Simulation summary

## amorphous In-Ga-O with In:Ga = 3:1, In atom (bonded to 6 O; 3.93 Å from the defect) at interstitial H (charge -1; as H on metal; nearest metals Ga at 1.6 Å, In at 2.3 Å, In at 3.0 Å, Ga at 3.4 Å and In at 3.5 Å)
HSE06 on r²SCAN geometries results
remark: such values missed their lab check, which had only other elements; a learned potential made the glass; usually not the lowest form at this charge; includes a lasting rearrangement of the glass
quadrupole coupling C_Q of ¹¹⁵In: 212 MHz

## amorphous In-Ga-O with In:Ga = 1:1, In atom (bonded to 5 O; 2.65 Å from the defect) at interstitial H (charge +1; as a hydroxyl; nearest metals Ga at 2.5 Å, In at 2.6 Å, In at 2.9 Å, Ga at 3.1 Å and Ga at 3.2 Å)
HSE06 on r²SCAN geometries results
remark: such values missed their lab check, which had only other elements; a learned potential made the glass
quadrupole coupling C_Q of ¹¹⁵In: 265 MHz

## amorphous In-Ga-O with In:Ga = 2:1, In atom (bonded to 6 O; 3.15 Å from the defect) at interstitial H (charge +1; as a hydroxyl; nearest metals Ga at 2.6 Å, In at 2.7 Å, In at 2.8 Å, In at 2.8 Å and Ga at 3.1 Å)
r²SCAN results
remark: such values missed their lab check, which had only other elements; a learned potential made the glass
quadrupole coupling C_Q of ¹¹⁵In: 216 MHz
field-gradient asymmetry η: 0.76

## amorphous In-Zn-O with In:Zn = 2:1, In atom (bonded to 5 O at 2.11 to 2.23 Å), defect-free, quenched sample 3
r²SCAN results
remark: such values missed their lab check, which had only other elements; a learned potential made the glass
quadrupole coupling C_Q of ¹¹⁵In: 263 MHz
field-gradient asymmetry η: 0.60

## amorphous In-Zn-O with In:Zn = 5:1, In atom (bonded to 5 O; to 6 O without the defect; 2.36 Å from the defect) at an O vacancy (charge +2; the missing O was bonded to 4 In; nearest metals In at 2.4 Å, In at 2.4 Å, In at 2.5 Å, In at 2.6 Å and Zn at 3.7 Å)
HSE06 on r²SCAN geometries results
remark: such values missed their lab check, which had only other elements; a learned potential made the glass
quadrupole coupling C_Q of ¹¹⁵In: 297 MHz

## non-crystalline In–Ga–Zn oxide with [In]:[Ga]:[Zn] = 10:1:1, In atom (bonded to 6 O; 2.71 Å from the defect) at interstitial H (charge +1; as a hydroxyl; nearest metals In at 2.7 Å, In at 2.7 Å, In at 2.7 Å, In at 3.2 Å and In at 3.2 Å)
LAK on r²SCAN geometries results
remark: such values missed their lab check, which had only other elements; a learned potential made the glass; the structure isn't a minimum in HSE06
quadrupole coupling C_Q of ¹¹⁵In: -221 MHz

## amorphous In-Zn oxide (In:Zn = 1:1), In atom (bonded to 5 O; 2.70 Å from the defect) at an O vacancy (charge +2; the missing O was bonded to 2 In and 2 Zn; nearest metals In at 2.2 Å, Zn at 2.3 Å, Zn at 2.5 Å, In at 2.7 Å and Zn at 2.9 Å)
r²SCAN results
remark: such values missed their lab check, which had only other elements; a learned potential made the glass; includes a lasting rearrangement of the glass
quadrupole coupling C_Q of ¹¹⁵In: -156 MHz
field-gradient asymmetry η: 0.13

## non-crystalline In–Ga–Zn oxide with [In]:[Ga]:[Zn] = 4:1:1, In atom (bonded to 5 O; 3.42 Å from the defect) at interstitial H (charge +1; as a hydroxyl; nearest metals Ga at 2.3 Å, Ga at 2.6 Å, In at 2.7 Å, Zn at 3.2 Å and In at 3.2 Å)
HSE06 on r²SCAN geometries results
remark: such values missed their lab check, which had only other elements; a learned potential made the glass
quadrupole coupling C_Q of ¹¹⁵In: 292 MHz

## amorphous In-Ga-O with In:Ga = 1:2, In atom (with a share of the trapped electrons; neighbours O at 2.15, 2.21, 2.28 and 2.63 Å; nearest metal In at 2.77 Å; 3.51 Å from the defect) at interstitial H (charge -1; as a hydroxyl; nearest metals Ga at 2.4 Å, Ga at 2.4 Å, Ga at 2.5 Å, Ga at 2.7 Å and In at 2.9 Å)
HSE06 on r²SCAN geometries results
remark: such values missed their lab check, which had only other elements; a learned potential made the glass; metals trap two of the electrons, and in HSE06 such forms are almost never as stable as charge +1; includes a lasting rearrangement of the glass
quadrupole coupling C_Q of ¹¹⁵In: -443 MHz
field-gradient asymmetry η: 0.33

## non-crystalline In–Ga–Zn oxide with [In]:[Ga]:[Zn] = 2:1:2, In atom (bonded to 5 O; 2.72 Å from the defect) at interstitial H (charge -1; as a hydroxyl; nearest metals In at 2.6 Å, In at 2.7 Å, Ga at 2.7 Å, In at 2.8 Å and In at 3.0 Å)
r²SCAN results
remark: such values missed their lab check, which had only other elements; a learned potential made the glass; it may ionize in a larger cell; metals trap two of the electrons, and in HSE06 such forms are almost never as stable as charge +1; includes a lasting rearrangement of the glass
quadrupole coupling C_Q of ¹¹⁵In: 270 MHz
field-gradient asymmetry η: 0.68

## non-crystalline In–Ga–Zn oxide with [In]:[Ga]:[Zn] = 2:1:3, In atom (neighbours O at 1.98, 2.05 and 2.06 Å; nearest metal Ga at 3.29 Å; 2.38 Å from the defect) at an O vacancy (charge +2; the missing O was bonded to 2 In and 2 Zn; nearest metals In at 2.4 Å, In at 2.4 Å, Zn at 2.6 Å, Zn at 3.4 Å and Zn at 3.5 Å)
r²SCAN results
remark: such values missed their lab check, which had only other elements; a learned potential made the glass
quadrupole coupling C_Q of ¹¹⁵In: 638 MHz
field-gradient asymmetry η: 0.43

## amorphous In-Zn-O with In:Zn = 1:2, In atom (bonded to 6 O; to 5 O without the defect; 3.58 Å from the defect) at interstitial H (charge -1; as a hydroxyl; nearest metals In at 2.4 Å, Zn at 2.5 Å, Zn at 2.5 Å, In at 2.6 Å and Zn at 3.4 Å)
r²SCAN results
remark: such values missed their lab check, which had only other elements; a learned potential made the glass; it may ionize in a larger cell; metals trap two of the electrons, and in HSE06 such forms are almost never as stable as charge +1
quadrupole coupling C_Q of ¹¹⁵In: -298 MHz
field-gradient asymmetry η: 0.60

## non-crystalline In$_2$O$_3$, In atom (bonded to 6 O; 3.12 Å from the defect) at interstitial H (charge -1; as H on metal; nearest metals In at 1.9 Å, In at 2.7 Å, In at 2.9 Å, In at 3.1 Å and In at 3.2 Å)
LAK on r²SCAN geometries results
remark: such values missed their lab check, which had only other elements; a learned potential made the glass; usually not the lowest form at this charge
quadrupole coupling C_Q of ¹¹⁵In: -242 MHz

## amorphous In-Ga-Zn oxide (In:Ga:Zn = 3:1:1), In atom (bonded to 5 O; 3.56 Å from the defect) at an O vacancy holding two H (charge 0; as two H on metals; the missing O was bonded to 1 In and 2 Ga; nearest metals Ga at 2.0 Å, Ga at 2.2 Å, In at 2.7 Å, In at 3.4 Å and In at 3.6 Å)
HSE06 on r²SCAN geometries results
remark: such values missed their lab check, which had only other elements; a learned potential made the glass; the sign means little, as η is near 1
quadrupole coupling C_Q of ¹¹⁵In: -178 MHz